Calculated properties

## cubic Cu3SbSe4 (P-43m), phosphorus at the selenium position, 1 in 16
DFT (r2SCAN) results
lattice constant a: 5.635 Å
mean distance from the doped site to its 4 nearest neighbours: 2.292 Å
change in volume per atom: -1.225 %

## tysonite lanthanum fluoride (P-3c1), selenium at the fluorine position (next to 8 F and 4 La), 1 in 18
DFT (PBEsol) results
net spin moment of the cell: 1 μB
largest spin moment on one atom: 0.556 μB

## CsO (Cmce), (110) surface, 10.6 Å film
MS1 results
ionization potential: 1.85 eV

## Ti2CoIr3 (R-3m)
DFT (LDA) results
density of states within about 0.4 eV of the Fermi level: 1.338 states/eV per atom

## Cs6RbKAu4P4 (Cm)
LAK results
hole mass (harmonic mean over directions): 1.131 m_e

## monoclinic Au8CuGe2 (C2/m), neutral nitrogen interstitial, 33-atom cell
hybrid DFT (HSE06) results
density of states within about 0.4 eV of the Fermi level: 0.248 states/eV per atom

## ZrNi4P2 (P42/mnm), neutral Zr vacancy, 28-atom cell
DFT (r2SCAN) results
mean outward shift of the defect site's first shell of neighbours: -0.017 Å
largest shift of a host atom: 0.096 Å

## rhombohedral LiLa2FeO6 (R-3), zirconium at the lanthanum position, 1 in 8
hybrid DFT (HSE06) results
remark: not the ground state
theoretical gap between filled and empty levels: 2.042 eV
net spin moment of the cell: 11 μB
largest spin moment on one atom: 2.804 μB

## ScHf2NbO8 (C2), F substituting for O (4-fold site), 1 in 16
DFT (LDA) results
net spin moment of the cell: 1 μB
largest spin moment on one atom: 0.603 μB

## trigonal Sc3ZnAl3Ge2 (P31m), neutral vacant germanium site, 27-atom cell, from the pure elements
DFT (PBEsol) results
formation energy: 2.44 eV

## Co2GaSn3 (Fmm2)
DFT (r2SCAN) results
remark: doubtful: the cell and its end members may not have kept one structure
energy of mixing from CoSn2 and CoGa2 in the I4/mcm structure: 54.72 meV/atom

## monoclinic Mg2MnI4Br2 (C2/m)
DFT (LDA) results
largest spin moment on one atom: 4.222 μB

## Sr2HFCl2 (P-4m2), I substituting for Cl, 1 in 16
mBEEF results
remark: doubtful: it includes the strain energy of another functional's geometry
substitution energy: 1.74 eV

## monoclinic TaV2N (C2/m)
DFT (r2SCAN) results
lattice constant a: 7.966 Å
lattice constant b: 4.403 Å
lattice constant c: 2.840 Å
density: 9.957 g/cm³
mean distance to the nearest neighbour: 2.015 Å
β of the conventional cell: 96.32 °

## Sc2Ni2Zn, (010) film, about 8 Å thick (on the ordered crystal's own axes)
hybrid DFT (HSE06) results
theoretical band gap: 0.00 eV

## B19′ TiPd, (010) surface, 13.6 Å film
hybrid DFT (HSE06) results
density of states within about 0.2 eV of the Fermi level: 0.770 states/eV per atom

## In2Ga3As3Sb2 (I-4m2), neutral Ga-on-In antisite, 30-atom cell, from the pure elements
hybrid DFT (HSE06) results
remark: doubtful: it includes the strain energy of another functional's geometry
formation energy: -0.11 eV

## IrCo2Pt (R-3m)
PBEsol+SOC results
density of states within about 0.2 eV of the Fermi level: 1.420 states/eV per atom
largest spin moment on one atom: 1.750 μB
largest orbital moment on one atom, in size: 0.105 μB

## La6GeTe3S2 (C2/m), (010) surface, 19.3 Å film
r2SCAN+D3(BJ)-ATM+SOC results
theoretical band gap: 0.00 eV

## tetragonal TiPdNiAu (I-4m2), (100) surface, 7.7 Å film
MS-B86bl results
density of states within about 0.2 eV of the Fermi level: 0.886 states/eV per atom

## hexagonal TaNb2VN4 (P-6m2), tungsten at the vanadium position, 1 in 4
DFT (r2SCAN) results
density of states within about 0.4 eV of the Fermi level: 0.111 states/eV per atom

## MnGa2O4 (C2/m), (110) surface, 5.7 Å film
r2SCAN+rVV10 results
remark: not the ground state
largest spin moment on one atom: 4.210 μB

## In6Ga2TeSe7, two-dimensional crystal
DFT (PBEsol) results
remark: doubtful
ionization potential: 5.83 eV

## rhombohedral Mg3Pb4S3Se4 (R3m)
hybrid DFT (HSE06) results
theoretical widest gap near the Fermi level: 0.799 eV
theoretical gap between filled and empty levels: 0.799 eV